DFT results

According to r2SCAN+rVV10, the reaction O-Hf(NEtMe)3* + H2O → O-Hf(NEtMe)2(OH)* + HNEtMe (co-reactant's ligand exchange; following O-H* + Hf(NEtMe)4 → O-Hf(NEtMe)3* + HNEtMe; the grafted Hf is bonded to two O and one OH of the surface) on hydroxylated ZrO₂ (monoclinic) (001), 7.5 bridging OH/nm^2 (1.07 nm² cell) has a bond distance of the new Hf-O bond in the product state of 1.95 Å.
At the r2SCAN with HSE06 band edges level, a Cr atom occupying an Al lattice site in α-AlF₃ (R-3c) (in the growth that favours it most, with chemical potentials relative to the elements of 0 eV for Cr and -3.01 eV for Al) (remark: an unsure finite-size correction; not checked against measurements) shows an E_form at the VBM (q = +2) of -3.04 eV.
According to PBE0-D3(BJ)/SMD//B3LYP-D4, the aqueous reaction with reactants H₂O and GeF(OH)₂(SiH₃) and products GeF(OH)₃ and SiH₄ (undissociated molecules at 1 mol/L in pure water, no explicit solvent) (remark: checked against only a few measurements) has a ΔG of reaction (25 °C) of -9.7 kJ mol⁻¹.
According to r2SCAN-D4//ωB97X-D3(BJ), gaseous SnOF (name: fluorooxotin) (remark: not checked against measurements; a ground state's spin is unsure) has an adiabatic ionization energy (AIE) of 10.08 eV.
According to r2SCAN, F at the hcp Ru Σ13 (31-40)[0001] symmetric tilt boundary (substituting on the most open Ru site, one solute atom per 0.83 nm²) (remark: this method missed its lab check) has an impurity segregation energy with respect to the substitutional position in bulk Ru (negative = attractive) of -1.42 eV.
According to optB88-vdW//rev-vdW-DF2, CH₃(ad) on Mo(110) precovered with the same species at an areal density of 5.3 nm⁻² (1.12 nm² cell) (remark: the same calculation in rev-vdW-DF2 missed its lab check on clean surfaces) has a binding energy to the surface (negative if bound) of -1.95 eV and an E_ads − E_ads(clean surface), positive if weaker of 0.63 eV.
At the scalar-relativistic CCSD(T) level, an isolated neutral B–Tl atom pair (lowest electronic state found, relative to the separate atoms) (remark: not checked against measurements) shows a pair interaction energy at an interatomic distance of 0.2 Å of 6431.5 eV, a pair interaction energy at an interatomic distance of 0.3 Å of 2633.2 eV, a pair interaction energy at an interatomic distance of 0.35 Å of 1792.2 eV, a pair interaction energy at an interatomic distance of 0.4 Å of 1256.9 eV, a pair interaction energy at an interatomic distance of 0.45 Å of 909.6 eV and a pair interaction energy at an interatomic distance of 0.5 Å of 677.0 eV.
At the PBEsol ΔSCF on r2SCAN+rVV10 geometries level, an F atom (bonded to Al) of intact adsorbed AlF3 on α-cristobalite SiO₂(101) with 4.9 Q³ silanols/nm² (coverage 0.61 per nm²) (remark: not checked against measurements) shows an EB(F 1s) − EB(F 1s, F bonded to Al in AlF₃ gas) of -2.05 eV.
According to r2SCAN, a Si dangling bond (backed by two Si and one O) with added H near the interface of SiO2 on Si(001) (1.3 Å into the Si from interface 1) (remark: one site in one model; this method missed its lab check) has a r(Si-H) at charge 0 of 1.487 Å, a harmonic ν(Si-H) at charge state 0 of 2183 cm⁻¹, an anharmonic ν̃(Si–H) stretch, charge state 0 of 2114 cm⁻¹, a harmonic vibrational frequency of the Si-D stretch, charge 0 of 1571 cm⁻¹ and an anharmonic Si–D stretching-mode wavenumber (q = 0) of 1535 cm⁻¹.
At the rev-vdW-DF2 level, the reaction Rh(hfac)* + H* → Rh* + Hhfac* on Rh(211) (Hhfac: hexafluoroacetylacetone (enol), hfac: hexafluoroacetylacetonate) (remark: the saddle is only one stage's, and another may be higher; DFT didn't follow the whole path) shows a Rh-O bond length in the transition state (breaking bond) of 2.07 Å, a dTS(O-H), forming bond of 1.41 Å, an abs(ν_imag) at the TS, rigid slab of 996 cm⁻¹, a net atomic Bader charges summed over the adsorbate in the transition state of -0.50 e and a zero-point energy contribution to the forward activation barrier of -0.08 eV.
At the rev-vdW-DF2 level, the C(CH₂CH₃)CH₂CH₂CH₂CH₂ ring adsorbed on Al/Ni-terminated NiAl(110) shows a d_min(C–Al), adsorbate C to surface Al of 2.09 Å and a d_max(C-C) within the adsorbate of 1.55 Å.
At the HSE06 ΔSCF on r2SCAN geometries level, Cl on S's site next to interstitial H in 2H-WS2 (P63/mmc) (2H polytype, at the measured lattice, charge 0, atom: Cl with 2 W at 2.54 Å and 6 S at 2.81 to 3.24 Å, part of the defect) (remark: such values missed their lab check, which had only other elements) shows a Cl 2p core-level shift with respect to Cl_S in the +1 charge state of -2.24 eV.